anisotropic Eliashberg theory in PBEsol predicts that YbAl2 (ytterbium dialuminide) in Fd-3m, #227 has a Tc obtained by solving the anisotropic Eliashberg equations of 0.0 K.